Within optPBE-vdW, TaMoAsP (No. 44) is found to have a D(E) averaged from about 0.2 eV below to about 0.2 eV above E_F of 0.406 states/eV per atom and an average band velocity magnitude at E_F of 4.521 10⁵ m/s. Within HSE06 hybrid DFT, Ti5WMn4 (P4/mmm) (at 12 GPa) is found to have a D(E) averaged from about 0.2 eV below to about 0.2 eV above E_F of 0.627 states/eV per atom. LaRhSi₂ (No. 63) (+2% [010] uniaxial strain, lateral dimensions fixed) was studied in r2SCAN-L, where its D(E) averaged from about 0.2 eV below to about 0.2 eV above E_F equals 0.536 states/eV per atom. PuRh₃ (No. 221) ((110)-plane biaxial strain: +1%) was studied in r2SCAN meta-GGA, where its D(E) averaged from about 0.2 eV below to about 0.2 eV above E_F equals 2.554 states/eV per atom, its average band velocity magnitude at E_F equals 1.683 10⁵ m/s, its strain-induced change in total energy equals 3.226 meV per atom and its ⟨σ_∥⟩ (tension positive) equals 3.190 GPa. Within DFT-LDA, Ba₂IrPdO₆ (No. 225) is found to have a D(E) averaged from about 0.2 eV below to about 0.2 eV above E_F of 1.259 states/eV per atom. Within HSE06 hybrid DFT, Y₂ZrO₂ (No. 139) (lattice fixed to that of La₂ZrO₂) is found to have a D(E) averaged from about 0.2 eV below to about 0.2 eV above E_F of 0.686 states/eV per atom. Within MS2, Cr₄Mo₃ (No. 12) is found to have a D(E) averaged from about 0.2 eV below to about 0.2 eV above E_F of 0.678 states/eV per atom. Within HSE06 hybrid DFT, TaMo2Ni (R-3m) is found to have a D(E) averaged from about 0.2 eV below to about 0.2 eV above E_F of 0.626 states/eV per atom and an average band velocity magnitude at E_F of 4.928 10⁵ m/s. Ge2Ga2S5 (P-3m1) (-1.2% biaxial strain in the (0001) plane) was studied in N12-SX, where its D(E) averaged from about 0.2 eV below to about 0.2 eV above E_F equals 0.076 states/eV per atom. Sr₆Pt₂Au (No. 162) ((0001)-plane biaxial strain: -1.2%) was studied in DFT (PBEsol) (remark: doubtful: the k-mesh, or the interpolation on it, may be too coarse), where its D(E) averaged from about 0.2 eV below to about 0.2 eV above E_F equals 0.496 states/eV per atom. Within r2SCAN meta-GGA, Zr₅NiZn₄ (No. 123) (under biaxial strain of +1.6% in the (001) plane, other dimensions fixed) (remark: doubtful: the average over energy may be far from the value at the Fermi level itself, and can even change the other way) is found to have a D(E) averaged from about 0.2 eV below to about 0.2 eV above E_F of 0.744 states/eV per atom. Sn₂HgSeTe₂ (No. 139) (lattice fixed to that of Pb₂HgSeTe₂) was studied in optB88-vdW+U, where its D(E) averaged from about 0.2 eV below to about 0.2 eV above E_F equals 0.243 states/eV per atom.